Crystal & Space group & System & Functional & Remark & Bulk modulus [GPa] & lab value \\
\hline
rhombohedral Al$_4$C$_3$ & R$\bar{3}$m & - & r2SCAN meta-GGA & - & 173 & bulk modulus 233 GPa \\
orthorhombic Ag$_{10}$Au$_2$In$_3$Ga intermetallic & Pmmm & - & MACE-MPA-0 (machine-learned potential) & - & 77 & - \\
trigonal CsLiZrF$_6$ (cesium lithium zirconium fluoride) & P312 & - & PET-MAD-S 1.6 (machine-learned potential) & - & 27 & - \\
quaternary Heusler CrFeCoGe & F-43m & - & MACE-MPA-0 (machine-learned potential) & - & 182 & - \\
rhombohedral Ga$_5$Al$_2$As$_3$Sb$_4$ & R3m & - & SevenNet-0 (machine-learned potential) & - & 47 & - \\
Cd4SSe2Te & P2/m & - & PET-OMAD-S (machine-learned potential) & - & 62 & - \\
rhombohedral RbNa$_2$Ag$_3$P$_2$ (rubidium sodium silver phosphide) & R$\bar{3}$m & - & r2SCAN meta-GGA & - & 34 & - \\
orthorhombic MnFe$_8$Pt$_3$ intermetallic & Pmmm & - & r2SCAN meta-GGA & not the ground state; doubtful: it relaxed to a cell whose proportions differ from the given one's by over 8% & 175 & - \\
tetragonal Sc$_2$CoIn$_8$ intermetallic & P4/mmm & - & GGA-PBEsol & - & 74 & - \\
orthorhombic In$_4$AlP$_3$As$_2$ & Imm2 & - & PET-OMAD-S (machine-learned potential) & - & 63 & - \\
tetragonal MgCuP (magnesium copper phosphide) & P4/nmm & - & GGA-PBEsol & - & 100 & - \\
Lu2RuIr & Fm-3m & - & GGA-PBEsol & - & 154 & - \\
orthorhombic BaIr$_2$Sn$_5$ intermetallic & Immm & - & MACE-MPA-0 (machine-learned potential) & - & 64 & - \\
cubic LaB$_6$ (lanthanum boride) & Pm$\bar{3}$m & - & r2SCAN meta-GGA & - & 180 & bulk modulus 170 GPa (single crystal, 200 K, ultrasonic) \\
monoclinic CuTi$_2$Te$_4$ (copper titanium telluride) & C2/m & - & PET-OMat-S (machine-learned potential) & - & 48 & - \\
cubic Sr$_3$SnSe (strontium tin selenide) & Pm$\bar{3}$m & - & r2SCAN meta-GGA & - & 31 & - \\
trigonal BaHfV$_2$O$_8$ (barium hafnium vanadium oxide) & P$\bar{3}$m1 & - & r2SCAN meta-GGA & - & 76 & - \\
In2Al2P3Sb & Cm & - & r2SCAN meta-GGA & - & 69 & - \\
monoclinic Zn$_2$HgSe$_2$Te & Cm & - & GGA-PBEsol & - & 56 & - \\
rhombohedral Co$_5$Pt$_2$Ni intermetallic & R3m & - & PET-OMat-S (machine-learned potential) & - & 209 & - \\
monoclinic Nb$_2$TaMo$_6$ intermetallic & C2/m & - & SevenNet-l3i5 (machine-learned potential) & - & 240 & - \\
YHf3N4 & P63/mmc & - & r2SCAN meta-GGA & - & 242 & - \\
monoclinic NiZn$_{13}$ intermetallic & C2/m & - & MACE-MPA-0 (machine-learned potential) & - & 77 & - \\
rhombohedral In$_4$C$_3$ (indium carbide) & R$\bar{3}$m & - & r2SCAN meta-GGA & - & 108 & - \\
cubic MoNi$_7$ intermetallic & Fm$\bar{3}$m & - & EAM (force field) & - & 167 & - \\
tetragonal Sr$_5$Bi$_2$OTe & P4/mmm & - & SevenNet-0 (machine-learned potential) & - & 35 & - \\
Ag5Al2 & P-1 & - & PET-OMat-S (machine-learned potential) & - & 93 & - \\
tetragonal SrCuGe$_3$ (strontium copper germanide) & I4mm & - & HSE06 hybrid DFT & - & 67 & - \\
orthorhombic Ba$_2$HgAsBi & Cmc2$_1$ & - & MACE-MPA-0 (machine-learned potential) & - & 27 & - \\
rhombohedral Co$_2$Pt$_2$Cu$_3$ intermetallic & R3m & - & MACE-MPA-0 (machine-learned potential) & - & 178 & - \\
tetragonal Y$_2$OS$_2$ & P4/nmm & on the lattice of Bi2OS2 & r2SCAN+D3(BJ) & - & 64 & - \\
TiTcNiAl & F-43m & - & GGA-PBEsol & - & 197 & - \\